Calculated properties

The band of the antisymmetric deformation of CH3 bonded to C (2 modes per cell) at the reacting site after the step Si-H* + Si(nPr)(OMe)3 → Si-Si(nPr)(OMe)2* + MeOH on Si(100)-(2×1), with one H on each dimer atom (1.2 nm² cell) was studied in PBEsol (remark: the product may have lower forms), where its intensity-weighted average harmonic wavenumber equals 1421 1/cm. Within scalar-relativistic PBE0, an isolated pair of neutral C and Kr atoms (lowest electronic state found, relative to the separate atoms) (remark: not checked against measurements) is found to have an interatomic potential at 0.4 Å of 909.8 eV, an interatomic potential at 0.45 Å of 658.5 eV, an interatomic potential at 0.5 Å of 488.6 eV, an interatomic potential at 0.6 Å of 288.0 eV, an interatomic potential at 0.7 Å of 180.3 eV and an interatomic potential at 0.8 Å of 114.2 eV. NiLaPO (P4/nmm, no. 129) (r2SCAN-relaxed structure) was studied in r2SCAN, where its ⟨vF⟩ equals 5.55 ×10⁵ m/s. Within LAK on r²SCAN geometries, an O atom (bonded to 2 In and 1 Ga; 3.00 Å from the defect) at interstitial H (charge -1; as H on metal; nearest metals In at 1.9 Å, In at 2.3 Å, In at 2.9 Å, Ga at 3.1 Å and Ga at 3.4 Å) in amorphous mixed oxide of indium, gallium and zinc in the atomic proportions 10:1:1 (remark: such values missed their lab check; a learned potential made the glass; usually not the lowest form at this charge) is found to have a ¹⁷O C_Q of 4.97 MHz.